Simulation summary

With r²SCAN, we obtain for EuWC2 (space group Pnma, no. 62) an enthalpy of formation of -0.10 eV per atom.
With PBE, we obtain for NaMn2F6 (space group P-1, no. 2) a max. atomic moment of 3.54 μB, a μ_0M_s of 0.00 T and an E(lowest non-FM order) − E(FM) of -13 meV per magnetic atom.
With r²SCAN, we obtain for CaCu2SiS4 (space group Pmn21, no. 31) a net magnetization of 0.00 μB per atom.
With PBE, we obtain for PdPb5Bi4 (space group I-4) a net magnetization of 0.00 μB per atom.
Calculations on KMoF4 (space group Fdd2, no. 43) with r²SCAN yield a D_calc of 3.92 g/cc, an energy above the lowest-energy combination of other phases of 96 meV atom⁻¹ and a cohesive energy of the solid of 4.38 eV per atom.
Calculations on CaSn2I6 (space group R-3m, no. 166) with DD-RSH-CAM with spin-orbit coupling yield a calculated DD-RSH-CAM minimum direct gap minus fundamental gap of 0.00 eV.
With PBE, we obtain for Be7B2C3 (space group R3m) an enthalpy of formation of -0.14 eV per atom.
With r2SCAN+U+rVV10, we obtain for MoBr2Cl (space group Fddd, no. 70) a max. atomic moment of 2.18 μB, a μ_0M_s of 0.00 T and an E(lowest non-FM order) − E(FM) of -5 meV per magnetic atom.